{"formula": "β-Ga2O3", "sg": "C2/m", "case": "(100) surface", "xc": "the study of adsorption in HSE06+D4 (starting from r2SCAN's structures)", "adsorption energy of OH by HSE06+D4 [eV]": 2.33}
{"formula": "(10-14) FeSn(BO₃)₂ surface", "sg": "R-3", "case": "slab: large", "xc": "the study of adsorption in HSE06+D4 (starting from r2SCAN's structures)", "adsorption energy of OH by HSE06+D4 [eV]": 0.31}